Calculated properties

HSE06 predicts that vanadium replacing Si in α-trisilicon tetranitride (substitutional on Wyckoff letter c (multiplicity 6), nitrogen coordination number 4, mean neighbour distance 1.74 Å) (remark: less sure for a partly filled d or f shell; the host's gap may be too narrow; this method missed its lab check) has a donor level (+/0) above E$_v$ of 1.34 eV, a donor ionization energy (+/0) of 4.79 eV, an acceptor ionization energy (0/-) of 2.73 eV and an acceptor level (0/-) below E$_c$ of 3.40 eV.